Computed values

DFT-r2SCAN run on Cu7Si2 (P-3m1), at 12 GPa finished: density of states within about 0.2 eV of the Fermi level = 0.218 states/eV per atom
LAK run on Ni2Si (P63/mmc), on the lattice of Pt2Si finished: magnetic moment = 0.1 μB per atom